Simulation summary

We ran r2SCAN molecular dynamics on one impact of a neutral 8 eV He atom on uncovered W(100) substrate (incident along the normal, on a line that passes 1.81 Å from W at the top and 1.89 Å from W at the top, slab at 0 K, depths below the host's highest atom, negative above it) (remark: one trajectory, not a mean) and found that its projectile kinetic energy Ek at time 26.5 fs is 1.36 eV, its projectile kinetic energy Ek at time 33.8 fs is 0.03 eV, its projectile kinetic energy Ek at time 45.9 fs is 2.49 eV, its projectile kinetic energy Ek at time 55.9 fs is 4.88 eV, its projectile kinetic energy Ek at time 60 fs is 5.59 eV and its projectile kinetic energy Ek at time 67.7 fs is 6.14 eV.